DFT results

NaScOsH6 in F-43m; HSE06; lowest optical phonon at the zone centre (negative if imaginary): 164.2 cm⁻¹
orthorhombic Cd$_{2}$Sn$_{2}$S$_{3}$Te in No. 38, cell parameters taken from Pb$_{2}$Sn$_{2}$S$_{3}$Te; rVV10; lowest optical phonon at the zone centre (negative if imaginary): -71.58 cm⁻¹
cubic NiCuTe in No. 216, ε$_{biax}$ = -1% in the (001) plane; PBEsol; lowest optical phonon at the zone centre (negative if imaginary): 121.7 cm⁻¹
Mg2SnSiN4 in I-4; PET-OMAD-S (machine-learned potential); lowest optical phonon at the zone centre (negative if imaginary): 217.9 cm⁻¹
hexagonal Ni$_{3}$Sn, ε$_{biax}$ = +1.6% in the (0001) plane; r2SCAN; lowest optical phonon at the zone centre (negative if imaginary): 93.96 cm⁻¹
trigonal TiSn$_{2}$O$_{6}$ in No. 162; r2SCAN; lowest optical phonon at the zone centre (negative if imaginary): 83.86 cm⁻¹; mean electronic relative permittivity: 5.305; long-wavelength refractive index (mean over directions): 2.303; birefringence (extraordinary less ordinary index): -0.017
tetragonal MnAu$_{4}$ in No. 87, cell parameters taken from TiAu$_{4}$; HSE06; lowest optical phonon at the zone centre (negative if imaginary): 66.77 cm⁻¹
elpasolite Cs2NaYF6 in Fm-3m; PBEsol; lowest optical phonon at the zone centre (negative if imaginary): 61.15 cm⁻¹; mean lattice thermal conductivity at 300 K: 0.764 W/(m K); mean lattice thermal conductivity at 300 K with a single isotope of each element: 0.764 W/(m K)
delafossite copper indium oxide in No. 166, ε = +1.5% along [11-20], all other strain components zero; HSE06; lowest optical phonon at the zone centre (negative if imaginary): 125.5 cm⁻¹
MgCdZn3S5 in R3m, +2% biaxial strain in the (0001) plane; r2SCAN; lowest optical phonon at the zone centre (negative if imaginary): 36.44 cm⁻¹; mean electronic relative permittivity: 5.077; long-wavelength refractive index (mean over directions): 2.253; birefringence (extraordinary less ordinary index): -0.040
tetragonal AuCuInGaTe$_{4}$ in No. 82; PET-OMAD-S (machine-learned potential); lowest optical phonon at the zone centre (negative if imaginary): 29.84 cm⁻¹
monoclinic GaAl$_{3}$As$_{3}$Sb in No. 8, ε$_{biax}$ = -0.5% in the (100) plane; SevenNet-l3i5 (machine-learned potential); lowest optical phonon at the zone centre (negative if imaginary): 60.73 cm⁻¹